Computed values

- InMoO3 (space group R-3, #148): DFT-HSE06 net magnetization 0.00 μB per atom
- Ba3Al2Sb4 (space group Pnma, #62): DFT-HSE06 net magnetization 0.00 μB per atom
- Sc2Hg2O (space group Fd-3m, #227): DFT-PBEsol net magnetization 0.00 μB per atom
- Cs2PbO3 (space group Cmcm, #63): HSE06+D3 net magnetization 0.00 μB per atom
- BaZn4Sc2O8 (space group P2/m, #10): DFT-r2SCAN net magnetization 0.00 μB per atom
- Sc2Ti4O11 (space group C2/c, #15): DFT-r2SCAN net magnetization 0.00 μB per atom
- Mg3HgS4 (space group P-4m2, #115): DFT-r2SCAN net magnetization 0.00 μB per atom
- In2Ge3SiS2 (space group P3m1): r2SCAN+rVV10 net magnetization 0.00 μB per atom